First-principles data

According to HSE06+D3, Sn3ZnO4 (Amm2) (-2% biaxial strain in the (001) plane) (remark: without LO-TO splitting) has a highest-frequency Γ mode without LO–TO splitting of 566 cm-1. According to rVV10, NbWSSe$_3$ (P3m1, No. 156) (+1.6% biaxial strain in the (0001) plane, other dimensions held) (remark: without LO-TO splitting) has a highest-frequency Γ mode without LO–TO splitting of 350 cm-1. At the r²SCAN level, Ca$_2$Au$_2$AsP (P3m1, No. 156) (+3.6% shear strain between [0001] and [11-20]) (remark: doubtful; without LO-TO splitting) shows a highest-frequency Γ mode without LO–TO splitting of 224 cm-1. At the r²SCAN level, PdCuSbO (P4/nmm) (on the lattice of PdCuAsO) (remark: without LO-TO splitting) shows a highest-frequency Γ mode without LO–TO splitting of 559 cm-1.